Calculated properties

formula  space group  method  result
MgInAlS₄  Imma  r²SCAN  mean Bader atomic volume of magnesium 5.6 Å^3; mean Bader atomic volume of indium 14.6 Å^3; mean Bader atomic volume of aluminum 5.7 Å^3; mean Bader atomic volume of sulfur 29.2 Å^3
YNi₄Sn  Cmmm  r²SCAN  mean Bader atomic volume of yttrium 14.9 Å^3; mean Bader atomic volume of nickel 13.9 Å^3; mean Bader atomic volume of tin 19.6 Å^3
Zr5Zn3  P4/mmm  r²SCAN  mean Bader atomic volume of zirconium 18.6 Å^3; mean Bader atomic volume of zinc 21.0 Å^3
Ca3AsP  P21/c  r²SCAN+rVV10  mean Bader atomic volume of calcium 15.4 Å^3; mean Bader atomic volume of arsenic 44.9 Å^3; mean Bader atomic volume of phosphorus 40.8 Å^3
SrTbAuTe₃  Cmcm  r²SCAN+rVV10  mean Bader atomic volume of strontium 20.4 Å^3; mean Bader atomic volume of terbium 17.8 Å^3; mean Bader atomic volume of gold 25.7 Å^3; mean Bader atomic volume of tellurium 39.0 Å^3
SrYSe₂  R3̄m  r²SCAN+rVV10  mean Bader atomic volume of strontium 18.9 Å^3; mean Bader atomic volume of yttrium 16.4 Å^3; mean Bader atomic volume of selenium 35.2 Å^3
Fe₂GeO₅  Cmcm  r²SCAN+U  mean Bader atomic volume of iron 8.1 Å^3; mean Bader atomic volume of germanium 6.3 Å^3; mean Bader atomic volume of oxygen 13.2 Å^3
TlAc₃O₃  C2/m  r²SCAN+rVV10  mean Bader atomic volume of thallium 46.0 Å^3; mean Bader atomic volume of actinium 25.9 Å^3; mean Bader atomic volume of oxygen 16.8 Å^3
Tl₂Pb₇  P3̄1m  r²SCAN  mean Bader atomic volume of thallium 30.2 Å^3; mean Bader atomic volume of lead 31.2 Å^3
Mn₃Nb(PO₄)₆  R3  r²SCAN+U  mean Bader atomic volume of manganese 6.5 Å^3; mean Bader atomic volume of niobium 8.7 Å^3; mean Bader atomic volume of phosphorus 2.8 Å^3; mean Bader atomic volume of oxygen 15.2 Å^3
TlAuCl₂  R3̄m  r²SCAN+rVV10  mean Bader atomic volume of thallium 30.1 Å^3; mean Bader atomic volume of gold 34.9 Å^3; mean Bader atomic volume of chlorine 30.5 Å^3
YNb2Ge2  I4/mmm  r²SCAN  mean Bader atomic volume of yttrium 15.9 Å^3; mean Bader atomic volume of niobium 17.8 Å^3; mean Bader atomic volume of germanium 23.2 Å^3
BaRuGe  P4/nmm  r²SCAN+rVV10  mean Bader atomic volume of barium 31.5 Å^3; mean Bader atomic volume of ruthenium 19.4 Å^3; mean Bader atomic volume of germanium 24.8 Å^3
La₂RhIr  P2₁/m  r²SCAN  mean Bader atomic volume of lanthanum 21.7 Å^3; mean Bader atomic volume of rhodium 24.4 Å^3; mean Bader atomic volume of iridium 27.1 Å^3
MgMn2AsO4  C2/c  r²SCAN+U  mean Bader atomic volume of magnesium 5.2 Å^3; mean Bader atomic volume of manganese 9.9 Å^3; mean Bader atomic volume of arsenic 15.2 Å^3; mean Bader atomic volume of oxygen 13.1 Å^3
CaAg₆Au₆  Immm  r²SCAN  mean Bader atomic volume of calcium 15.0 Å^3; mean Bader atomic volume of silver 18.4 Å^3; mean Bader atomic volume of gold 20.5 Å^3
NiPtCuZn  F4̄3m  r²SCAN  mean Bader atomic volume of nickel 11.4 Å^3; mean Bader atomic volume of platinum 18.2 Å^3; mean Bader atomic volume of copper 10.5 Å^3; mean Bader atomic volume of zinc 10.2 Å^3
Nb₅O₉  P1̄  r²SCAN  mean Bader atomic volume of niobium 10.8 Å^3; mean Bader atomic volume of oxygen 12.5 Å^3
Cs₂TlBiBr₆  P2₁/c  r²SCAN+rVV10  mean Bader atomic volume of cesium 40.2 Å^3; mean Bader atomic volume of thallium 30.9 Å^3; mean Bader atomic volume of bismuth 21.8 Å^3; mean Bader atomic volume of bromine 42.2 Å^3
Li4Gd3Pb4  Immm  r²SCAN  mean Bader atomic volume of lithium 3.7 Å^3; mean Bader atomic volume of gadolinium 21.7 Å^3; mean Bader atomic volume of lead 45.0 Å^3
La₈Sb₃Te₄S  R3̄m  r²SCAN+rVV10  mean Bader atomic volume of lanthanum 24.5 Å^3; mean Bader atomic volume of antimony 43.0 Å^3; mean Bader atomic volume of tellurium 43.2 Å^3; mean Bader atomic volume of sulfur 31.9 Å^3
Zr₂MnAg  P4/mmm  r²SCAN  mean Bader atomic volume of zirconium 17.4 Å^3; mean Bader atomic volume of manganese 19.3 Å^3; mean Bader atomic volume of silver 23.3 Å^3
Ni₂Pd₉Bi  P4/mmm  r²SCAN  mean Bader atomic volume of nickel 11.5 Å^3; mean Bader atomic volume of palladium 15.7 Å^3; mean Bader atomic volume of bismuth 18.1 Å^3
Sr2Zn5Al  Cmcm  r²SCAN  mean Bader atomic volume of strontium 19.5 Å^3; mean Bader atomic volume of zinc 21.9 Å^3; mean Bader atomic volume of aluminum 26.9 Å^3